{"formula": "ScTcAl", "sg": "No. 74", "xc": "r2SCAN", "r2SCAN square-wire resistivity ρ (w = 8 nm, T = 300 K, any SOC correction included) [micro-ohm cm]": 29.3, "electron transport relaxation time τtr at 300 K (Drude model, r2SCAN, incl. any SOC correction) [fs]": 8.4, "phonon-limited resistivity at 77 K from the Ziman formula (r2SCAN, including any spin-orbit correction) [micro-ohm cm]": 3.53, "unscreened plasma frequency ωp from the r²SCAN functional [eV]": 4.82, "temperature coefficient of the phonon-limited resistivity at 300 K (r2SCAN, with any spin-orbit correction) [% per K]": 0.369, "resistivity along the most resistive direction divided by that along the least resistive (r²SCAN, any spin-orbit correction included)": 1.30}
{"formula": "BaMg2Ag3", "sg": "Cmcm", "xc": "r2SCAN", "r2SCAN square-wire resistivity ρ (w = 8 nm, T = 300 K, any SOC correction included) [micro-ohm cm]": 44.8, "electron transport relaxation time τtr at 300 K (Drude model, r2SCAN, incl. any SOC correction) [fs]": 10.5, "phonon-limited resistivity at 77 K from the Ziman formula (r2SCAN, including any spin-orbit correction) [micro-ohm cm]": 6.88, "r²SCAN intraband plasma frequency with spin-orbit coupling correction, if any [eV]": 3.82, "temperature coefficient of the phonon-limited resistivity at 300 K (r2SCAN, with any spin-orbit correction) [% per K]": 0.345, "resistivity anisotropy ρ_max/ρ_min": 1.74}
{"formula": "Pr2C2H", "sg": "C2/c", "xc": "r2SCAN", "r2SCAN square-wire resistivity ρ (w = 8 nm, T = 300 K, any SOC correction included) [micro-ohm cm]": 112.5, "electron transport relaxation time τtr at 300 K (Drude model, r2SCAN, incl. any SOC correction) [fs]": 12.5, "electron-phonon resistivity at 77 K in the Ziman approximation [micro-ohm cm]": 10.78, "r²SCAN intraband plasma frequency with spin-orbit coupling correction, if any [eV]": 2.33, "temperature coefficient of the phonon-limited resistivity at 300 K (r2SCAN, with any spin-orbit correction) [% per K]": 0.408, "resistivity along the most resistive direction divided by that along the least resistive (r²SCAN, any spin-orbit correction included)": 2.44}
{"formula": "Ba4LaO5", "sg": "No. 79", "xc": "r2SCAN", "r2SCAN square-wire resistivity ρ (w = 8 nm, T = 300 K, any SOC correction included) [micro-ohm cm]": 73.2, "electron transport relaxation time τtr at 300 K (Drude model, r2SCAN, incl. any SOC correction) [fs]": 12.5, "electron-phonon resistivity at 77 K in the Ziman approximation [micro-ohm cm]": 6.20, "r²SCAN intraband plasma frequency with spin-orbit coupling correction, if any [eV]": 2.82, "temperature coefficient of the phonon-limited resistivity at 300 K (r2SCAN, with any spin-orbit correction) [% per K]": 0.384, "resistivity along the most resistive direction divided by that along the least resistive (r²SCAN, any spin-orbit correction included)": 1.23}
{"formula": "Ti10Ga3As3", "sg": "No. 189", "xc": "r2SCAN", "r2SCAN square-wire resistivity ρ (w = 8 nm, T = 300 K, any SOC correction included) [micro-ohm cm]": 51.7, "τ_Drude(300 K) [fs]": 14.0, "phonon-limited resistivity at 77 K from the Ziman formula (r2SCAN, including any spin-orbit correction) [micro-ohm cm]": 9.05, "unscreened plasma frequency ωp from the r²SCAN functional [eV]": 2.20, "temperature coefficient of the phonon-limited resistivity at 300 K (r2SCAN, with any spin-orbit correction) [% per K]": 0.378, "resistivity along the most resistive direction divided by that along the least resistive (r²SCAN, any spin-orbit correction included)": 2.37}
{"formula": "Ti3N", "sg": "No. 167", "xc": "r2SCAN", "r2SCAN square-wire resistivity ρ (w = 8 nm, T = 300 K, any SOC correction included) [micro-ohm cm]": 62.5, "electron transport relaxation time τtr at 300 K (Drude model, r2SCAN, incl. any SOC correction) [fs]": 7.8, "phonon-limited resistivity at 77 K from the Ziman formula (r2SCAN, including any spin-orbit correction) [micro-ohm cm]": 7.65, "r²SCAN intraband plasma frequency with spin-orbit coupling correction, if any [eV]": 2.79, "temperature coefficient of the phonon-limited resistivity at 300 K (r2SCAN, with any spin-orbit correction) [% per K]": 0.407, "resistivity along the most resistive direction divided by that along the least resistive (r²SCAN, any spin-orbit correction included)": 2.00}
{"formula": "Nb3Ru5B2", "sg": "No. 127", "xc": "r2SCAN", "r2SCAN square-wire resistivity ρ (w = 8 nm, T = 300 K, any SOC correction included) [micro-ohm cm]": 73.6, "τ_Drude(300 K) [fs]": 6.51, "phonon-limited resistivity at 77 K from the Ziman formula (r2SCAN, including any spin-orbit correction) [micro-ohm cm]": 18.62, "unscreened plasma frequency ωp from the r²SCAN functional [eV]": 2.72, "temperature coefficient of the phonon-limited resistivity at 300 K (r2SCAN, with any spin-orbit correction) [% per K]": 0.354, "resistivity along the most resistive direction divided by that along the least resistive (r²SCAN, any spin-orbit correction included)": 2.24}
{"formula": "Pd2Cu5Ga", "sg": "Pbam", "xc": "r2SCAN", "r2SCAN square-wire resistivity ρ (w = 8 nm, T = 300 K, any SOC correction included) [micro-ohm cm]": 23.7, "τ_Drude(300 K) [fs]": 26.8, "phonon-limited resistivity at 77 K from the Ziman formula (r2SCAN, including any spin-orbit correction) [micro-ohm cm]": 1.17, "unscreened plasma frequency ωp from the r²SCAN functional [eV]": 5.20, "temperature coefficient of the phonon-limited resistivity at 300 K (r2SCAN, with any spin-orbit correction) [% per K]": 0.355, "resistivity along the most resistive direction divided by that along the least resistive (r²SCAN, any spin-orbit correction included)": 1.29}
{"formula": "BaCu2Ge", "sg": "No. 59", "xc": "r2SCAN", "r2SCAN square-wire resistivity ρ (w = 8 nm, T = 300 K, any SOC correction included) [micro-ohm cm]": 42.2, "electron transport relaxation time τtr at 300 K (Drude model, r2SCAN, incl. any SOC correction) [fs]": 16.0, "phonon-limited resistivity at 77 K from the Ziman formula (r2SCAN, including any spin-orbit correction) [micro-ohm cm]": 6.63, "r²SCAN intraband plasma frequency with spin-orbit coupling correction, if any [eV]": 3.01, "temperature coefficient of the phonon-limited resistivity at 300 K (r2SCAN, with any spin-orbit correction) [% per K]": 0.348, "resistivity anisotropy ρ_max/ρ_min": 5.00}
{"formula": "Li3Pd2Ga3", "sg": "No. 160", "xc": "r2SCAN", "r2SCAN square-wire resistivity ρ (w = 8 nm, T = 300 K, any SOC correction included) [micro-ohm cm]": 20.8, "electron transport relaxation time τtr at 300 K (Drude model, r2SCAN, incl. any SOC correction) [fs]": 8.4, "phonon-limited resistivity at 77 K from the Ziman formula (r2SCAN, including any spin-orbit correction) [micro-ohm cm]": 2.16, "r²SCAN intraband plasma frequency with spin-orbit coupling correction, if any [eV]": 6.93, "temperature coefficient of the phonon-limited resistivity at 300 K (r2SCAN, with any spin-orbit correction) [% per K]": 0.362, "resistivity along the most resistive direction divided by that along the least resistive (r²SCAN, any spin-orbit correction included)": 1.32}
{"formula": "Nb5Al2C3", "sg": "R-3m", "xc": "r2SCAN", "r2SCAN square-wire resistivity ρ (w = 8 nm, T = 300 K, any SOC correction included) [micro-ohm cm]": 33.8, "electron transport relaxation time τtr at 300 K (Drude model, r2SCAN, incl. any SOC correction) [fs]": 15.1, "phonon-limited resistivity at 77 K from the Ziman formula (r2SCAN, including any spin-orbit correction) [micro-ohm cm]": 2.74, "r²SCAN intraband plasma frequency with spin-orbit coupling correction, if any [eV]": 3.33, "temperature coefficient of the phonon-limited resistivity at 300 K (r2SCAN, with any spin-orbit correction) [% per K]": 0.438, "resistivity along the most resistive direction divided by that along the least resistive (r²SCAN, any spin-orbit correction included)": 9.08}
{"formula": "LaIn3", "sg": "No. 221", "case": "spin-orbit: if heavy", "xc": "r2SCAN", "r2SCAN square-wire resistivity ρ (w = 8 nm, T = 300 K, any SOC correction included) [micro-ohm cm]": 34.0, "phonon-limited resistivity–density product at 300 K [μΩ cm g/cm³]": 134.8}
{"formula": "Li4RhH4", "sg": "No. 87", "xc": "r2SCAN", "r2SCAN square-wire resistivity ρ (w = 8 nm, T = 300 K, any SOC correction included) [micro-ohm cm]": 21.2, "electron transport relaxation time τtr at 300 K (Drude model, r2SCAN, incl. any SOC correction) [fs]": 19.3, "phonon-limited resistivity at 77 K from the Ziman formula (r2SCAN, including any spin-orbit correction) [micro-ohm cm]": 1.42, "unscreened plasma frequency ωp from the r²SCAN functional [eV]": 4.02, "temperature coefficient of the phonon-limited resistivity at 300 K (r2SCAN, with any spin-orbit correction) [% per K]": 0.495, "resistivity along the most resistive direction divided by that along the least resistive (r²SCAN, any spin-orbit correction included)": 2.26}
{"formula": "YC", "sg": "No. 12", "xc": "r2SCAN", "r2SCAN square-wire resistivity ρ (w = 8 nm, T = 300 K, any SOC correction included) [micro-ohm cm]": 59.2, "electron transport relaxation time τtr at 300 K (Drude model, r2SCAN, incl. any SOC correction) [fs]": 8.8, "phonon-limited resistivity at 77 K from the Ziman formula (r2SCAN, including any spin-orbit correction) [micro-ohm cm]": 8.15, "r²SCAN intraband plasma frequency with spin-orbit coupling correction, if any [eV]": 3.05, "temperature coefficient of the phonon-limited resistivity at 300 K (r2SCAN, with any spin-orbit correction) [% per K]": 0.404, "resistivity anisotropy ρ_max/ρ_min": 2.01}
{"formula": "Nb3Cu", "sg": "No. 129", "xc": "r2SCAN", "r2SCAN square-wire resistivity ρ (w = 8 nm, T = 300 K, any SOC correction included) [micro-ohm cm]": 28.9, "electron transport relaxation time τtr at 300 K (Drude model, r2SCAN, incl. any SOC correction) [fs]": 6.4, "phonon-limited resistivity at 77 K from the Ziman formula (r2SCAN, including any spin-orbit correction) [micro-ohm cm]": 3.97, "r²SCAN intraband plasma frequency with spin-orbit coupling correction, if any [eV]": 5.53, "temperature coefficient of the phonon-limited resistivity at 300 K (r2SCAN, with any spin-orbit correction) [% per K]": 0.361, "resistivity along the most resistive direction divided by that along the least resistive (r²SCAN, any spin-orbit correction included)": 2.13}
{"formula": "ScZrN2", "sg": "R-3m", "case": "spin-orbit: if heavy", "xc": "r2SCAN", "r2SCAN square-wire resistivity ρ (w = 8 nm, T = 300 K, any SOC correction included) [micro-ohm cm]": 26.1}
{"formula": "Sc3AlC4", "sg": "No. 71", "xc": "r2SCAN", "r2SCAN square-wire resistivity ρ (w = 8 nm, T = 300 K, any SOC correction included) [micro-ohm cm]": 40.9, "electron transport relaxation time τtr at 300 K (Drude model, r2SCAN, incl. any SOC correction) [fs]": 18.5, "phonon-limited resistivity at 77 K from the Ziman formula (r2SCAN, including any spin-orbit correction) [micro-ohm cm]": 0.99, "unscreened plasma frequency ωp from the r²SCAN functional [eV]": 3.30, "temperature coefficient of the phonon-limited resistivity at 300 K (r2SCAN, with any spin-orbit correction) [% per K]": 0.501, "resistivity along the most resistive direction divided by that along the least resistive (r²SCAN, any spin-orbit correction included)": 1.35}
{"formula": "V3B4", "sg": "Immm", "xc": "r2SCAN", "r2SCAN square-wire resistivity ρ (w = 8 nm, T = 300 K, any SOC correction included) [micro-ohm cm]": 18.4, "electron transport relaxation time τtr at 300 K (Drude model, r2SCAN, incl. any SOC correction) [fs]": 19.4, "phonon-limited resistivity at 77 K from the Ziman formula (r2SCAN, including any spin-orbit correction) [micro-ohm cm]": 0.37, "r²SCAN intraband plasma frequency with spin-orbit coupling correction, if any [eV]": 4.97, "temperature coefficient of the phonon-limited resistivity at 300 K (r2SCAN, with any spin-orbit correction) [% per K]": 0.493, "resistivity anisotropy ρ_max/ρ_min": 1.31}
{"formula": "Sc3ZnC", "sg": "No. 74", "xc": "r2SCAN", "r2SCAN square-wire resistivity ρ (w = 8 nm, T = 300 K, any SOC correction included) [micro-ohm cm]": 157.1, "electron transport relaxation time τtr at 300 K (Drude model, r2SCAN, incl. any SOC correction) [fs]": 6.2, "electron-phonon resistivity at 77 K in the Ziman approximation [micro-ohm cm]": 28.69, "r²SCAN intraband plasma frequency with spin-orbit coupling correction, if any [eV]": 2.08, "temperature coefficient of the phonon-limited resistivity at 300 K (r2SCAN, with any spin-orbit correction) [% per K]": 0.379, "resistivity along the most resistive direction divided by that along the least resistive (r²SCAN, any spin-orbit correction included)": 2.03}
{"formula": "Y5Zr3N8", "sg": "No. 166", "xc": "r2SCAN", "r2SCAN square-wire resistivity ρ (w = 8 nm, T = 300 K, any SOC correction included) [micro-ohm cm]": 34.0, "electron transport relaxation time τtr at 300 K (Drude model, r2SCAN, incl. any SOC correction) [fs]": 10.5, "phonon-limited resistivity at 77 K from the Ziman formula (r2SCAN, including any spin-orbit correction) [micro-ohm cm]": 0.88, "r²SCAN intraband plasma frequency with spin-orbit coupling correction, if any [eV]": 5.56, "temperature coefficient of the phonon-limited resistivity at 300 K (r2SCAN, with any spin-orbit correction) [% per K]": 0.469, "resistivity along the most resistive direction divided by that along the least resistive (r²SCAN, any spin-orbit correction included)": 1.02}
{"formula": "NaSc2S3", "sg": "P-3m1", "case": "spin-orbit: if heavy", "xc": "r2SCAN", "r2SCAN square-wire resistivity ρ (w = 8 nm, T = 300 K, any SOC correction included) [micro-ohm cm]": 54.8}
{"formula": "YNiSi2", "sg": "No. 63", "xc": "r2SCAN", "r2SCAN square-wire resistivity ρ (w = 8 nm, T = 300 K, any SOC correction included) [micro-ohm cm]": 28.6, "electron transport relaxation time τtr at 300 K (Drude model, r2SCAN, incl. any SOC correction) [fs]": 11.8, "phonon-limited resistivity at 77 K from the Ziman formula (r2SCAN, including any spin-orbit correction) [micro-ohm cm]": 2.13, "r²SCAN intraband plasma frequency with spin-orbit coupling correction, if any [eV]": 4.79, "temperature coefficient of the phonon-limited resistivity at 300 K (r2SCAN, with any spin-orbit correction) [% per K]": 0.388, "resistivity along the most resistive direction divided by that along the least resistive (r²SCAN, any spin-orbit correction included)": 1.92}
{"formula": "Ti3ZnO", "sg": "No. 63", "xc": "r2SCAN", "r2SCAN square-wire resistivity ρ (w = 8 nm, T = 300 K, any SOC correction included) [micro-ohm cm]": 27.3, "electron transport relaxation time τtr at 300 K (Drude model, r2SCAN, incl. any SOC correction) [fs]": 9.6, "phonon-limited resistivity at 77 K from the Ziman formula (r2SCAN, including any spin-orbit correction) [micro-ohm cm]": 4.84, "r²SCAN intraband plasma frequency with spin-orbit coupling correction, if any [eV]": 3.37, "temperature coefficient of the phonon-limited resistivity at 300 K (r2SCAN, with any spin-orbit correction) [% per K]": 0.396, "resistivity anisotropy ρ_max/ρ_min": 4.80}
{"formula": "CaCu5", "sg": "No. 191", "xc": "r2SCAN", "r2SCAN square-wire resistivity ρ (w = 8 nm, T = 300 K, any SOC correction included) [micro-ohm cm]": 10.2, "τ_Drude(300 K) [fs]": 19.9, "phonon-limited resistivity at 77 K from the Ziman formula (r2SCAN, including any spin-orbit correction) [micro-ohm cm]": 0.95, "unscreened plasma frequency ωp from the r²SCAN functional [eV]": 6.54, "temperature coefficient of the phonon-limited resistivity at 300 K (r2SCAN, with any spin-orbit correction) [% per K]": 0.359, "resistivity along the most resistive direction divided by that along the least resistive (r²SCAN, any spin-orbit correction included)": 1.96}